Computed values

We ran harmonic transition-state theory on r2SCAN+rVV10//rev-vdW-DF2 on the reaction Ru(PhEt)(chd)* → Ru(cyclo[C(CHCH3)CHCHCHCHCH])(chd)* + H* on Ru(0001) precovered with 0.6 PhEt per nm² (1.59 nm² cell, PhEt: ethylbenzene, chd: 1,3-cyclohexadiene) (remark: the same calculation in rev-vdW-DF2 missed its lab check on clean surfaces' barriers; may be too fast, as any rise to the separated fragments isn't counted) and found that its log10 k_fwd (s⁻¹) at 200 °C is 10.8, its log10 k_fwd (s⁻¹) at 300 °C is 11.2 and its log10 k_fwd (s⁻¹) at 400 °C is 11.5.
When the surface reaction N2H4(ad) → NH2NH(ad) + H(ad) on ethylbenzene-modified Mo(110) (1.7 molecules nm⁻²) (1.75 nm² cell, PhEt: ethylbenzene) is calculated with harmonic transition-state theory on optB88-vdW//rev-vdW-DF2 (remark: the same calculation in rev-vdW-DF2 missed its lab check on clean surfaces' barriers; the search may have missed a lower arrangement of the layer), the log10 k_fwd (s⁻¹) at 200 °C is 9.8, the log10 k_fwd (s⁻¹) at 300 °C is 10.4, the log10 k_fwd (s⁻¹) at 400 °C is 10.8 and the log10 of the backward rate constant in site⁻¹ s⁻¹ at 300 °C and unit coverages is -2.6.